Calculated properties

[HSE06 hybrid DFT] alpha-Al2O3 in R-3c, interstitial Ru, net spin 2 μB at charge 0 and 1 μB at charge -1 (remark: the spin is unsure; one charge is never the lowest (negative U)): mass-weighted atomic displacement between the relaxed 0 and -1 charge states = 11.08 amu^½ Å, maximum ionic displacement between the 0 and -1 charge states = 0.95 Å
[DD-r²SCAN] InGaZnO4 in P2/m, N atom occupying an O lattice site (N_O), with an ordered cation distribution, O site with local environment 3 In + 1 Zn, mean neighbour distance 2.12 Å, net spin moment 1 μB when the charge is +4 and 2 μB when it is +3, in a metastable geometry when it is +3 (remark: it has rearranged away from the named sites; one charge is never the lowest (negative U); an unsure charge correction): mass-weighted atomic displacement between the relaxed +4 and +3 charge states = 4.27 amu^½ Å, maximum ionic displacement between the +4 and +3 charge states = 0.26 Å
[HISS] monoclinic HfO2 in P21/c, Ta on Hf's site, net spin 0 μB at charge +1 and 1 μB at charge 0: mass-weighted atomic displacement between the relaxed +1 and 0 charge states = 1.34 amu^½ Å, maximum ionic displacement between the +1 and 0 charge states = 0.10 Å
[DD-r²SCAN] Si, Ge–vacancy pair (Ge_Si–v_Si), spin magnetic moments of 1 and 0 μB in charge states -1 and -2, respectively, metastable in charge state -1: mass-weighted atomic displacement between the relaxed -1 and -2 charge states = 6.06 amu^½ Å, maximum ionic displacement between the -1 and -2 charge states = 0.74 Å
[r2SCAN meta-GGA] 4H-SiC, B atom occupying a C lattice site (B_C), at a cubic (k) C lattice site, total spin moment 1 μB in the 0 charge state and 0 μB in the -1 charge state: mass-weighted atomic displacement between the relaxed 0 and -1 charge states = 0.69 amu^½ Å, maximum ionic displacement between the 0 and -1 charge states = 0.06 Å
[r2SCAN meta-GGA] GaN, Hg atom occupying a Ga lattice site (Hg_Ga), μ_tot(q = +1) = 2 μB, μ_tot(q = 0) = 1 μB (remark: one charge would lose its carrier to a band): mass-weighted atomic displacement between the relaxed +1 and 0 charge states = 1.13 amu^½ Å, maximum ionic displacement between the +1 and 0 charge states = 0.06 Å
[HSE06 hybrid DFT] beta-Si3N4, C–H defect pair (C_Si–H_i), spin magnetic moments of 1 and 0 μB in charge states 0 and -1, respectively, metastable in charge state -1 (remark: one charge is never the lowest (negative U); it has rearranged away from the named sites): mass-weighted atomic displacement between the relaxed 0 and -1 charge states = 1.48 amu^½ Å, maximum ionic displacement between the 0 and -1 charge states = 0.36 Å
[r2SCAN meta-GGA] α-quartz SiO2, N atom occupying an O lattice site (N_O), μ_tot(q = +1) = 2 μB, μ_tot(q = 0) = 1 μB: mass-weighted atomic displacement between the relaxed +1 and 0 charge states = 2.17 amu^½ Å, maximum ionic displacement between the +1 and 0 charge states = 0.30 Å
[HSE06 hybrid DFT] monoclinic ZrO2 in P21/c, Rh on Zr's site, net spin 3 μB at charge +2 and 2 μB at charge +1 (remark: the same atoms are lower as another defect): mass-weighted atomic displacement between the relaxed +2 and +1 charge states = 2.46 amu^½ Å, maximum ionic displacement between the +2 and +1 charge states = 0.13 Å
[HISS] A-La2O3, Zr atom occupying a La lattice site (Zr_La), spin magnetic moments of 0 and 1 μB in charge states +1 and 0, respectively, metastable in charge state +1: mass-weighted atomic displacement between the relaxed +1 and 0 charge states = 2.83 amu^½ Å, maximum ionic displacement between the +1 and 0 charge states = 0.15 Å
[HSE06 hybrid DFT] interstitial H near the interface of SiO2 on the polar faces of Al0.25Ga0.75N, 4.8 Å into the Al0.25Ga0.75N from interface 2, the N face, (000-1), of Al0.25Ga0.75N against SiO2, bonded to 1 N at charge +1, bonded to 2 Al + 1 Ga at charge -1 (remark: one site in one model; this method missed its lab check; includes rebonding): ΔQ between the relaxed geometries of charge states +1 and -1 = 9.0 amu^½ Å
[r2SCAN meta-GGA] Ge, substitutional Ti (Ti_Ge), μ_tot(q = 0) = 0 μB, μ_tot(q = -1) = 1 μB: mass-weighted atomic displacement between the relaxed 0 and -1 charge states = 0.95 amu^½ Å, maximum ionic displacement between the 0 and -1 charge states = 0.02 Å